DFT results

HfZr3O8 [I-42m] by DFT (LDA) (remark: doubtful: it includes the strain energy of another functional's geometry) -> HfO2–ZrO2 mixing energy (P42/nmc endmembers as reference) 0.275 meV/atom